Computed values

polar orthorhombic hafnium dioxide (space group Pca2$_{1}$), vacancy–vacancy defect pair (V$_{\mathrm{O}}$–V$_{\mathrm{O}}$), charge -1, spin 1/2, on the O site with 4 Hf at a mean 2.18 Å and the O site with 4 Hf at a mean 2.18 Å, about C1 symmetry, nucleus: Hf with 5 O at 2.10 to 2.23 Å, with the most spin
functional: HSE06 hybrid DFT
remark: hardly checked against measurements for such a metal; this charge is never the stable one; the electron may be partly the host's own; the orbital term is left out, and may be large; the isotropic part lacks core polarization
isotropic component of the ¹⁷⁷Hf hyperfine tensor: -20.8 MHz
axial hyperfine constant b of hafnium-177 with A∥ = a + 2b: -6.32 MHz